DFT results

Task: estimate the HSE06 result for the lithium-lithium pair (Li<sub>Ga</sub>–Li<sub>i</sub>) in monoclinic Ga<sub>2</sub>O<sub>3</sub> (charge 0, spin 1/2, on the Ga site with 4 O at a mean 1.84 Å, about C1 symmetry, nucleus: Ga with 4 O at 1.81 to 1.88 Å, 1.88 Å from the atom with the most spin) (remark: a lower, rearranged state exists; the isotropic part lacks core polarization).
Answer: principal ⁶⁹Ga hyperfine value (smallest in size) -76.6 MHz, principal ⁶⁹Ga hyperfine value (middle in size) -79.6 MHz and principal ⁶⁹Ga hyperfine value (largest in size) -81.8 MHz

Q: What does HSE06 give for the beryllium-manganese pair (Be<sub>Ga</sub>–Mn<sub>Ga</sub>) in GaN (charge -1, spin 2, about Cs symmetry, nucleus: Ga with 4 N at 1.95 to 1.96 Å, 3.18 Å from the atom with the most spin) (remark: the isotropic part lacks core polarization)?
A: The principal ⁶⁹Ga hyperfine value (smallest in size) is 8.82 MHz, the principal ⁶⁹Ga hyperfine value (middle in size) is 9.39 MHz and the principal ⁶⁹Ga hyperfine value (largest in size) is 11.3 MHz.